First-principles data

harmonic transition-state theory on rev-vdW-DF2 predicts that the loss of one H atom from adsorbed CH2CCH to the Ir(100) surface, leaving CHCCH* and H* (remark: this method missed its lab check on barriers) has a log10 of the forward rate coefficient in s⁻¹ at 200 °C of 1.9, a log10 of the forward rate coefficient in s⁻¹ at 300 °C of 3.9, a log10 of the forward rate coefficient in s⁻¹ at 400 °C of 5.3 and a log10 of the site-normalized backward rate constant in s⁻¹ at unit coverages, 300 °C of 5.1. harmonic transition-state theory on rev-vdW-DF2 gives the surface reaction MoCl5_ads → MoCl4_ads + Cl_ads on Mo(110) with 14.3 × 10¹⁴ cm⁻² of preadsorbed Al (slab cell with a surface area of 1.12 nm²) (remark: this method missed its lab check on clean surfaces' barriers; it may split as it lands; may be too fast, as any rise to the separated fragments isn't counted) a log10 of the forward rate coefficient in s⁻¹ at 200 °C of 12.1, a log10 of the forward rate coefficient in s⁻¹ at 300 °C of 12.2 and a log10 of the forward rate coefficient in s⁻¹ at 400 °C of 12.3. harmonic transition-state theory on RPBE//rev-vdW-DF2 predicts that the reaction Rh(acac)(CO)2* → Rh(acac)(CO)* + CO* on Rh(211) precovered with 5.6 CH3 per nm² (1.78 nm² cell, acac: acetylacetonate) (remark: may be too fast, as any rise to the separated fragments isn't counted; the reactant is unbound in this method, so this means little) has a log10 of the forward rate coefficient in s⁻¹ at 200 °C of 13.0, a log10 of the forward rate coefficient in s⁻¹ at 300 °C of 13.1 and a log10 of the forward rate coefficient in s⁻¹ at 400 °C of 13.1. harmonic transition-state theory on RPBE//rev-vdW-DF2 predicts that the reaction N2H4* → 2 NH2* on Ru(10-15) precovered with 1.2 dmpd per nm² (1.69 nm² cell, dmpd: 2,4-dimethylpentadienyl) has a log10 of the forward rate coefficient in s⁻¹ at 200 °C of 10.0, a log10 of the forward rate coefficient in s⁻¹ at 300 °C of 10.7, a log10 of the forward rate coefficient in s⁻¹ at 400 °C of 11.2 and a log10 of the site-normalized backward rate constant in s⁻¹ at unit coverages, 300 °C of -12.7.